Calculated properties

Formula  Symmetry  System  Method  Remark  Result
monoclinic HfO2  P21/c  Ag on Hf's site, charge +2, spin 1/2, about C1 symmetry, nucleus: O with 1 Ag at 2.02 Å and 2 Hf at 2.16 to 2.22 Å, 2.63 Å from the atom with the most spin  r2SCAN on HSE06 geometries  in a test radical the isotropic part was over 25% off the all-electron value  ¹⁷O A_iso -9.63 MHz; uniaxial hyperfine constant b of the oxygen-17 nucleus (A∥ = a + 2b) -8.64 MHz
monoclinic ZrO2  P21/c, No. 14  Hg(Zr) center, charge -1, spin 1/2, about C1 symmetry, nucleus: O with 3 Zr at 2.05 to 2.16 Å, 2.68 Å from the atom with the most spin  DD-PBE0 on HSE06 geometries  this charge is never the stable one  ¹⁷O A_iso -3.48 MHz; uniaxial hyperfine constant b of the oxygen-17 nucleus (A∥ = a + 2b) -4.28 MHz; eQV_zz/h at the ¹⁷O nucleus -0.47 MHz; integrated spin magnetization in the atom's Voronoi volume 0.025 electrons
HfZrO4  Pc, No. 7  nearest-neighbor La(Zr)–La(Zr) pair, polar orthorhombic phase, Hf and Zr in alternate (001) planes, charge -1, spin 1/2, about C1 symmetry, nucleus: O with 1 O at 2.06 Å, 2 Hf at 2.17 to 2.36 Å and 2 Zr at 2.23 to 2.27 Å, 2.06 Å from the atom with the most spin  r2SCAN on HSE06 geometries  this charge is never the stable one; in a test radical the isotropic part was over 25% off the all-electron value  ¹⁷O A_iso -91.3 MHz; uniaxial hyperfine constant b of the oxygen-17 nucleus (A∥ = a + 2b) -63.0 MHz
α-quartz SiO2  -  nearest-neighbor Zr(Si)–Hf(Si) pair, charge -1, spin 1/2, about C1 symmetry, nucleus: O with 2 Si at 1.61 to 1.62 Å, 3.58 Å from the atom with the most spin  r2SCAN on HSE06 geometries  a lower, rearranged state exists; in a test radical the isotropic part was over 25% off the all-electron value  ¹⁷O A_iso -16.3 MHz; uniaxial hyperfine constant b of the oxygen-17 nucleus (A∥ = a + 2b) -1.22 MHz
alpha-Al2O3  -  nearest-neighbor Va(O)–Y(Al) pair, charge +1, spin 1/2, about C1 symmetry, nucleus: O with 4 Al at 1.91 to 1.98 Å, 4.24 Å from the atom with the most spin  r2SCAN on HSE06 geometries  in a test radical the isotropic part was over 25% off the all-electron value  ¹⁷O A_iso -26.7 MHz; uniaxial hyperfine constant b of the oxygen-17 nucleus (A∥ = a + 2b) -4.52 MHz
α-quartz GeO2  P3121, No. 152  nearest-neighbor N(O)–Hf(Ge) pair, charge +1, spin 1, about C1 symmetry, nucleus: O with 2 Ge at 1.73 to 1.74 Å, 2.7 Å from the atom with the most spin  r2SCAN on HSE06 geometries  in a test radical the isotropic part was over 25% off the all-electron value  ¹⁷O A_iso -9.80 MHz; uniaxial hyperfine constant b of the oxygen-17 nucleus (A∥ = a + 2b) -2.28 MHz
cubic Y2O3  -  Co(Y) center, charge +2, spin 3, on the Y site with 6 O at a mean 2.28 Å, about C1 symmetry, nucleus: O with 1 Co at 1.84 Å and 3 Y at 2.45 to 2.64 Å, 1.84 Å from the atom with the most spin  PBEsol on HSE06 geometries  a lower, rearranged state exists  ¹⁷O A_iso -10.7 MHz; uniaxial hyperfine constant b of the oxygen-17 nucleus (A∥ = a + 2b) 2.12 MHz; eQV_zz/h at the ¹⁷O nucleus -2.04 MHz; integrated spin magnetization in the atom's Voronoi volume 0.546 electrons
HfSiO4  I41/amd  Si on Hf's site next to Ti on Hf's site, charge -1, spin 1/2, about Cs symmetry, nucleus: O with 1 Si at 1.63 Å, 1 Ti at 1.97 Å and 1 Hf at 2.17 Å, 1.97 Å from the atom with the most spin  r2SCAN on HSE06 geometries  in a test radical the isotropic part was over 25% off the all-electron value  ¹⁷O A_iso 3.30 MHz; uniaxial hyperfine constant b of the oxygen-17 nucleus (A∥ = a + 2b) -2.00 MHz
sinoite (Si2N2O)  -  Mn(Si) center, charge +1, spin 1, about C1 symmetry, nucleus: O with 1 Si at 1.66 Å and 1 Mn at 1.68 Å, 1.68 Å from the atom with the most spin  PBEsol on HSE06 geometries  -  ¹⁷O A_iso -1.95 MHz; uniaxial hyperfine constant b of the oxygen-17 nucleus (A∥ = a + 2b) 2.78 MHz; eQV_zz/h at the ¹⁷O nucleus -4.11 MHz; integrated spin magnetization in the atom's Voronoi volume 0.038 electrons
beta-Ga2O3  C2/m, No. 12  nearest-neighbor Li(i)–Ca(Ga) pair, charge +1, spin 1/2, on the Ga site with 6 O at a mean 2.00 Å, about C1 symmetry, nucleus: O with 3 Ga at 1.86 to 1.95 Å, 2.77 Å from the atom with the most spin  PBEsol on HSE06 geometries  -  ¹⁷O A_iso -5.06 MHz; uniaxial hyperfine constant b of the oxygen-17 nucleus (A∥ = a + 2b) -10.8 MHz; eQV_zz/h at the ¹⁷O nucleus 5.94 MHz; integrated spin magnetization in the atom's Voronoi volume 0.067 electrons
cubic MgO  Fm-3m, No. 225  vanadium dopant on a magnesium site, charge 0, spin 3/2, about Oh symmetry, nucleus: O with 5 Mg at 2.08 to 2.11 Å and 1 V at 2.14 Å, 2.14 Å from the atom with the most spin, mean of 6 alike  PBEsol on HSE06 geometries  -  ¹⁷O A_iso 1.72 MHz; uniaxial hyperfine constant b of the oxygen-17 nucleus (A∥ = a + 2b) 1.20 MHz; eQV_zz/h at the ¹⁷O nucleus -0.91 MHz; integrated spin magnetization in the atom's Voronoi volume 0.052 electrons
A-La2O3  -  nearest-neighbor Zr(La)–Al(La) pair, charge 0, spin 1/2, about Cs symmetry, nucleus: O with 1 Al at 1.84 Å, 1 Zr at 2.20 Å and 2 La at 2.49 Å, 2.2 Å from the atom with the most spin  DD-PBE0 on HSE06 geometries  this charge is never the stable one  ¹⁷O A_iso -8.33 MHz; uniaxial hyperfine constant b of the oxygen-17 nucleus (A∥ = a + 2b) -1.23 MHz; eQV_zz/h at the ¹⁷O nucleus -0.99 MHz; integrated spin magnetization in the atom's Voronoi volume 0.020 electrons